formula; space group; system; functional; remark; result
trilithium phosphate; #121; -; MACE-MPA-0 (machine-learned potential); -; "G_H 41.87 GPa; polycrystalline Young's modulus (Hill) 104.5 GPa; elastic modulus C11 115.5 GPa; elastic modulus C12 40.75 GPa; elastic modulus C13 54.06 GPa; elastic modulus C33 93.71 GPa"
Mg2NbO6Sc; #146; S substituting for O (site 1 of 2), 1 in 24; MS0; doubtful: it includes the strain energy of another functional's geometry; substitutional energy 4.65 eV
GeRhZr(0 1 0) surface; #62; 8.0 Å film; r2SCAN meta-GGA; -; N(E) within ~0.2 eV of E_F 0.568 states/eV per atom
Br2TaTe2(0 1 0) surface; #12; 12.5 Å film; HISS; -; calculated band gap 0.00 eV
InN7Sc4Y2; #166; Cd substituting for Sc (site 2 of 2), 1 in 12; r2SCAN meta-GGA; -; "unit-cell parameter a 3.304 Å; lattice constant c 55.90 Å; average distance from the impurity site to the 6 nearest atoms 2.437 Å; volume change per atom 0.852 %"
AgMnS4Ti; #74; Pt substituting for Ag, 1 in 4; vdW-DF2; doubtful: it includes the strain energy of another functional's geometry; substitutional energy 0.64 eV
I2Se2Zr; -; Te substituting for Se (site 1 of 2) in a sheet, 1 in 12; HSE06 hybrid DFT; -; "calculated largest gap near E_F 2.119 eV; calculated energy gap between occupied and unoccupied states 2.119 eV"
L12 Ir3Ti(3 1 1) surface; -; 6.9 Å film; HSE06 hybrid DFT; -; electron work function 4.53 eV
Ir4La2Si3V; #115; neutral Ir-site vacancy (site 2 of 3), 30-atom cell; HISS; -; "N(E) within ~0.4 eV of E_F 0.385 states/eV per atom; spin polarisation in the vicinity of the Fermi level -6.04 %; total spin magnetic moment of the cell 5.342 μB; largest on-site spin moment 1.782 μB"
Br2ClInSr(0 1 0) surface; #11; 9.4 Å film; r²SCAN+SOC; -; CBM depth below vacuum 2.24 eV
GdSn2; Cmcm; -; r2SCAN meta-GGA; -; "N(E) within ~0.2 eV of E_F 0.448 states/eV per atom; spin polarisation in the vicinity of the Fermi level -9.44 %; largest on-site spin moment 6.847 μB"
Ag3Pt(0 1 0) surface; #12; 5.7 Å film; DFT (PBEsol); -; surface energy γ 1.43 J/m²